Calculated properties

Calculations on the (001) surface plane of reidite (ZrSiO₄) (space group I4₁/a, tetragonal) (film 5.3 angstroms in thickness) with rigid-ion Morse (force field) yield an E_surf of 1.68 J m⁻².
With PBE, we obtain for the (010) surface plane of Ir₅CoAl₆ (space group Cmmm, orthorhombic) (film 12.7 angstroms in thickness) an E_surf of 1.79 J m⁻².
Calculations on the (100) surface plane of CoCuSi₂ (space group Pmn2₁, orthorhombic) (film 5.1 angstroms in thickness) with PET-OMat-S (machine-learned potential) yield an E_surf of 1.48 J m⁻².
Calculations on the (110) surface plane of LiPd₂Sn (space group Fm3̄m, cubic) (film 8.9 angstroms in thickness) with PET-OMat-S (machine-learned potential) yield an E_surf of 0.83 J m⁻².
Calculations on the (001) surface plane of B1 HfN (film 6.8 angstroms in thickness) with PBEsol (remark: doubtful: it includes the strain energy of another functional's geometry) yield an E_surf of 1.77 J m⁻².
With BLYP, we obtain for the (112̄0) surface plane of VN (space group P6₃mc, hexagonal) (film 4.5 angstroms in thickness) an E_surf of 1.07 J m⁻².
Calculations on the (100) surface of Zn5SeTe4 (space group Imm2) (8.5 Å film) with Stillinger-Weber (force field) yield an E_surf of 0.75 J m⁻².
Calculations on the (112̄0) surface plane of Ga₂AlAsSb₂ (space group P3m1, trigonal) (film 4.2 angstroms in thickness) with PBEsol yield an E_surf of 0.48 J m⁻².